crystal  symmetry  system  method  remark  result  measured
ZrIr2SSe5  Cm  at 1.5 GPa  r2SCAN+rVV10  -  calculated band gap 0.00 eV  -
BaSeI  #71  -  r²SCAN  -  lowest optical phonon at the zone centre (negative if imaginary) 40.30 cm⁻¹; mean electronic relative permittivity 3.823; long-wavelength refractive index (mean over directions) 1.955  -
IrPtSn4  #123  (001) plane strained biaxially by +1.6%, remaining dimensions unchanged  GGA-PBEsol  -  lowest optical phonon at the zone centre (negative if imaginary) 79.06 cm⁻¹  -
Sc3PdAg2  P4/mmm  -  r²SCAN  -  formation energy -0.50 eV per atom  -
Nb3Mo3Al2  #155  keeping the W3Mo3Al2 lattice  SCAN  -  density of states within about 0.2 eV of the Fermi level 0.830 states/eV per atom  -
Pt5AlP  #123  -  r²SCAN  -  density of states within about 0.2 eV of the Fermi level 0.136 states/eV per atom  -
LaIr  #194  -  HSE  -  formation energy -0.79 eV per atom  -
Ir2PdAl3  #123  -  GGA-PBEsol  -  density of states within about 0.2 eV of the Fermi level 0.187 states/eV per atom; shear modulus (Hill average) 103.0 GPa; Young's modulus (Hill average) 266.3 GPa; elastic constant C11 394.7 GPa; elastic constant C12 107.7 GPa; elastic constant C13 170.6 GPa  -
Cu2ZnSnS2TeSe  #8  -  GGA-PBEsol  -  bulk modulus 68 GPa  -
Ta3W6NbNi2  Immm  -  GGA-PBEsol  -  lowest optical phonon at the zone centre (negative if imaginary) 108.4 cm⁻¹  -
RhNiP  #129  -  GGA-PBEsol  -  volume 11.7 Å³ per atom  -
NbRuSi  P-6m2  +3% biaxial strain in the (10-10) plane  BLYP  -  calculated band gap 0.00 eV  unstrained NbRuSi (TiFeSi type, oI36, Ima2): band gap 0 eV (a metal, no gap)
Fe2RuCd3  #123  -  SevenNet-l3i5 (machine-learned potential)  doubtful: it relaxed to a cell whose proportions differ from the given one's by over 8%  elastic constant C11 138.5 GPa; elastic constant C12 166.2 GPa; elastic constant C13 120.4 GPa; elastic constant C33 168.7 GPa; elastic constant C44 60.49 GPa  -
Ga2S2Te  #9  -  r²SCAN  -  mean distance from Ga to its 4 nearest neighbours 2.421 Å  -
Pt3InSb  P-6m2  -  r2SCAN+rVV10  -  formation energy -0.28 eV per atom  -
CoNi3Si8  #221  uniaxially strained by -2.25% along [110]  GFN1-xTB (tight binding)  -  energy relative to the unstrained cell 1.488 meV/atom; uniaxial stress, positive in tension -1.482 GPa  -
ScIrRhGa  I-4m2  -  AM05  -  calculated band gap 0.00 eV  -
scheelite-type BaWO4  -  -  HSE  -  calculated band gap 6.34 eV  -
BaPdCdGa  R3m  +2% uniaxial strain along [0001], other dimensions held  optB86b-vdW  -  density of states within about 0.2 eV of the Fermi level 0.644 states/eV per atom; mean Fermi velocity 4.658 10⁵ m/s  -
CsKH2I4  I422  -  r²SCAN  doubtful: two programs disagree under PBEsol; without LO-TO splitting  highest zone-center phonon 756 cm⁻¹  -
Li2MgHgBi2  P-4m2  -  r²SCAN  -  volume 26.6 Å³ per atom  -
Er2BiN2  #139  -  LDA+U  -  calculated band gap 0.00 eV  -
ordered Ba0.5Sr0.5O2  #65  (100) plane strained biaxially by +0.5%  GGA-PBEsol  doubtful: two programs disagree under PBEsol  static dielectric constant 21.9  -
GdIr3Pt2  #191  -  GGA-PBEsol  -  magnetic moment 1.15 μB per atom  -
HfTiSe4  P2/m  +1% biaxial strain in the (100) plane  rVV10  -  lowest optical phonon at the zone centre (negative if imaginary) -82.39 cm⁻¹  -
TaPd2  #71  -  GGA-PBEsol  -  formation energy -0.49 eV per atom  -
Hg3SSe2  #36  -  HSE  -  calculated band gap 0.15 eV  -
Ru  -  -  rev-vdW-DF2  -  lowest optical phonon at the zone centre (negative if imaginary) 196.6 cm⁻¹  -
CuSi  #71  -  MS-PBEl  -  density of states within about 0.2 eV of the Fermi level 0.246 states/eV per atom; mean Fermi velocity 8.512 10⁵ m/s  -
Ba2SH2  P-3m1  -  r2SCANh  -  calculated band gap 3.02 eV  -
ScTi4Cu  P4/mmm  -  r²SCAN  -  calculated band gap 0.00 eV  -
ordered MoS1.75Te0.25  #160  -  optB88-vdW  doubtful: it includes the strain energy of another functional's geometry  formation energy -0.76 eV per atom  -